DFT results

## MnOsSi4 (space group P4/mmm, #123)
PBEsol results
density of states within about 0.4 eV of the Fermi level: 0.401 states/eV per atom
highest zone-centre vibration of the computed cell: 554.7 cm⁻¹

## Sn2Pt2S6TeSe (space group Cm, #8)
rVV10 results
mean electron mass: 0.73 electron masses

## Rb3GaH6 (space group Fm-3m)
PBEsol results
mean electron mass: 0.33 electron masses

## ordered Mg0.5Cd0.5O (space group R3m, #160)
r2SCAN+D3(BJ) results
energy of formation: -1.98 eV per atom

## MgZn4Se2Te3 (space group I-4m2, #119), uniaxial strain ε = -1.2% along [001]
HSE06 results
mean transverse strain: 0.434 %

## Cs2KCo3Se6 (space group C2/m, #12), under biaxial strain of -1.2% in the (100) plane
HSE06 results
remark: without LO-TO splitting
top optical phonon: 292 cm⁻¹

## BaMoAsO6 (space group P312, #149)
PBEsol+U+SOC results
calculated band gap: 1.35 eV

## TiAg4Al (space group Cmmm)
PBEsol results
volume: 16.1 Å³ per atom

## EuTi2Ir2 (space group I4/mmm), on the lattice of CaTi2Ir2
HSE06 results
remark: without LO-TO splitting
top optical phonon: 295 cm⁻¹

## BaV2PdO8 (space group P-3), +1% biaxial strain in the (11-20) plane
PBEsol results
static permittivity: 13.3

## Cd3Be2S4Se (space group R3m, #160)
HSE06 results
energy of formation: -0.77 eV per atom

## In4GaAs2Bi3 (space group R3m, #160)
PBEsol results
shear modulus (Hill average): 16.53 GPa
Young's modulus (Hill average): 43.96 GPa
elastic constant C11: 66.82 GPa
elastic constant C12: 34.49 GPa
elastic constant C13: 27.42 GPa
elastic constant C33: 74.30 GPa